Calculated properties

compound & space group & system & theory & remark & result \\
\hline
cubic Ir-Ni-Cu-Al compound IrNiCuAl & F$\bar{4}$3m, cubic & (1 1 0)-oriented surface, t$_{film}$ = 6.2 Å & HISS & - & DOS within ~0.2 eV of E$_{F}$ 0.416 states/eV per atom \\
tetragonal TaRu$_{3}$Ge$_{2}$ (tantalum ruthenium germanide) & P4/mmm, tetragonal & (1 0 1)-oriented surface, t$_{film}$ = 11.4 Å & r²SCAN & - & DOS within ~0.2 eV of E$_{F}$ 0.470 states/eV per atom \\
orthorhombic Ba$_{2}$PtSi (barium platinum silicide) & Amm2, orthorhombic & (0 1 0)-oriented surface, t$_{film}$ = 10.1 Å & SG4 & - & DOS within ~0.2 eV of E$_{F}$ 0.798 states/eV per atom \\
Pd7InGe2 & I4/mmm & (100) surface, 4.0 Å film & HSE06 & - & DOS within ~0.2 eV of E$_{F}$ 0.427 states/eV per atom \\
BaZnGa & P63/mmc & (11-20) surface, 10.9 Å film & HSE06 & - & DOS within ~0.2 eV of E$_{F}$ 0.736 states/eV per atom \\
monoclinic Ba-Al compound Ba$_{2}$Al & C2/m, monoclinic & - & HSE06 & - & DOS within ~0.2 eV of E$_{F}$ 0.922 states/eV per atom \\
orthorhombic Mo-Al compound MoAl$_{2}$ & Cmcm, orthorhombic & (0 0 1)-oriented surface, t$_{film}$ = 9.2 Å & HISS & - & DOS within ~0.2 eV of E$_{F}$ 0.406 states/eV per atom \\
tetragonal Ru$_{3}$ZnSi$_{2}$ (ruthenium zinc silicide) & P4/mmm, tetragonal & - & MS-PBEl & - & DOS within ~0.2 eV of E$_{F}$ 0.630 states/eV per atom \\
Pd-Al compound PdAl & - & film, in (110) orientation,, ca. 10 Å thick & HSE06 & - & DOS within ~0.2 eV of E$_{F}$ 0.359 states/eV per atom \\
monoclinic ScNi$_{8}$P$_{2}$ (scandium nickel phosphide) & C2/m, monoclinic & (0 0 1)-oriented surface, t$_{film}$ = 20.2 Å & PBEsol & - & DOS within ~0.2 eV of E$_{F}$ 0.705 states/eV per atom \\
rhombohedral Ir-Rh-Pt compound Ir$_{3}$Rh$_{3}$Pt & R$\bar{3}$, rhombohedral & (10$\bar{1}$1)-oriented surface, t$_{film}$ = 11.2 Å & r²SCAN & - & DOS within ~0.2 eV of E$_{F}$ 1.245 states/eV per atom \\
tetragonal Ca$_{4}$Al$_{2}$N (calcium aluminum nitride) & I4$_{1}$/amd, tetragonal & (1 1 0)-oriented surface, t$_{film}$ = 5.1 Å & HSE06 & - & DOS within ~0.2 eV of E$_{F}$ 0.542 states/eV per atom \\
tetragonal CeCoSb$_{2}$ (cerium cobalt antimonide) & P4/nmm, tetragonal & (1 0 1)-oriented surface, t$_{film}$ = 11.8 Å & GAM & doubtful & DOS within ~0.2 eV of E$_{F}$ 1.879 states/eV per atom; spin polarization ratio near the Fermi energy 34.22 %; largest local magnetic moment (spin contribution) 1.200 Bohr magnetons \\
tetragonal Ti-Fe-In compound Ti$_{2}$FeIn & P4/mmm, tetragonal & (1 1 0)-oriented surface, t$_{film}$ = 4.1 Å & LDA & - & DOS within ~0.2 eV of E$_{F}$ 1.054 states/eV per atom \\
tetragonal BaPt$_{4}$B$_{4}$ (barium platinum boride) & I4/m, tetragonal & (0 0 1)-oriented surface, t$_{film}$ = 5.3 Å & HISS & - & DOS within ~0.2 eV of E$_{F}$ 0.306 states/eV per atom \\
tetragonal Ag-Al compound AgAl & P4/nmm, tetragonal & (1 0 0)-oriented surface, t$_{film}$ = 8.6 Å & TASK & - & DOS within ~0.2 eV of E$_{F}$ 0.316 states/eV per atom \\
tetragonal V-Cr compound V$_{3}$Cr$_{5}$ & P4/mmm, tetragonal & (1 1 0)-oriented surface, t$_{film}$ = 4.0 Å & r²SCAN & - & DOS within ~0.2 eV of E$_{F}$ 1.720 states/eV per atom \\
orthorhombic La-Y-Ni-Cu compound LaYNiCu & Amm2, orthorhombic & (0 1 0)-oriented surface, t$_{film}$ = 11.3 Å & r²SCAN+rVV10 & - & DOS within ~0.2 eV of E$_{F}$ 0.783 states/eV per atom \\
hexagonal PtTe (platinum telluride) & P6$_{3}$/mmc, hexagonal & (10$\bar{1}$0)-oriented surface, t$_{film}$ = 7.3 Å & PBEsol & - & DOS within ~0.2 eV of E$_{F}$ 0.551 states/eV per atom \\
monoclinic TiHfTaSe$_{6}$ (titanium hafnium tantalum selenide) & Cm, monoclinic & isolated sheet, 1L nanosheet & HSE06+D3(BJ) & - & DOS within ~0.2 eV of E$_{F}$ 0.290 states/eV per atom \\
TaNb2W2Mo & Amm2 & (010) surface, 9.0 Å film & r²SCAN+SOC & - & DOS within ~0.2 eV of E$_{F}$ 0.821 states/eV per atom \\
orthorhombic Fe-Ir-Co compound FeIrCo$_{4}$ & Pmmm, orthorhombic & - & HSE06 & not the ground state & DOS within ~0.2 eV of E$_{F}$ 0.354 states/eV per atom; spin polarization ratio near the Fermi energy -40.61 %; largest local magnetic moment (spin contribution) 3.220 Bohr magnetons \\
Hf5In & P4/mmm & (110) surface, 4.4 Å film & HSE06 & - & DOS within ~0.2 eV of E$_{F}$ 0.773 states/eV per atom \\
rhombohedral Y$_{2}$Pt$_{6}$Si (yttrium platinum silicide) & R$\bar{3}$m, rhombohedral & (0001)-oriented surface, t$_{film}$ = 5.8 Å & PBEsol & - & DOS within ~0.2 eV of E$_{F}$ 0.564 states/eV per atom \\
Ta-W-Ru compound Ta$_{5}$W$_{4}$Ru & - & film, in (110) orientation,, thickness ≈ 9 Å, Ni substituted for the outermost Ru & HSEsol & - & DOS within ~0.2 eV of E$_{F}$ 0.604 states/eV per atom \\
rhombohedral SnAsTe$_{3}$ & R3m, rhombohedral & isolated sheet, 3L & rVV10 & - & DOS within ~0.2 eV of E$_{F}$ 0.563 states/eV per atom \\
monoclinic Rh-Zn-Ga compound RhZn$_{2}$Ga & P2$_{1}$/m, monoclinic & (0 1 0)-oriented surface, t$_{film}$ = 8.3 Å & r²SCAN & - & DOS within ~0.2 eV of E$_{F}$ 0.436 states/eV per atom \\
rhombohedral Co-Ni-Al compound CoNi$_{2}$Al$_{4}$ & R$\bar{3}$m, rhombohedral & (0001)-oriented surface, t$_{film}$ = 6.5 Å & PBEsol & - & DOS within ~0.2 eV of E$_{F}$ 0.273 states/eV per atom \\
tetragonal Ru-Ni compound RuNi$_{4}$ & I4/m, tetragonal & (1 1 0)-oriented surface, t$_{film}$ = 7.9 Å & LDA & - & DOS within ~0.2 eV of E$_{F}$ 1.783 states/eV per atom \\
tetragonal Mg-Rh-Ni compound MgRh$_{2}$Ni & I$\bar{4}$m2, tetragonal & (1 0 0)-oriented surface, t$_{film}$ = 7.5 Å & r²SCAN+rVV10 & - & DOS within ~0.2 eV of E$_{F}$ 1.152 states/eV per atom \\
VRh3 & Pm-3m & (111) surface, 6.5 Å film & r²SCAN+D3(BJ) & - & DOS within ~0.2 eV of E$_{F}$ 1.022 states/eV per atom \\
hexagonal Hf-Ni-Ga compound HfNiGa & P$\bar{6}$2m, hexagonal & - & r²SCAN & - & DOS within ~0.2 eV of E$_{F}$ 0.272 states/eV per atom \\